First-principles data

When the recoil ejection of SiH from the surface of Si0.5Ge0.5(100) (2×1), H-capped on every dimer atom, with 1.6 nm⁻² of extra O added (kick along the outward normal to the group SiH as a whole, which has 2 Si-Ge and 1 Si-O bonds to the surface and whose Si lies 1.36 Å below the highest atom, 1.22 nm² cell at 0 K, one trajectory after a recoil of 11.69 eV) is calculated with r2SCAN molecular dynamics, the largest displacement in the slab (as the SiH comes clear) is 1.43 Å.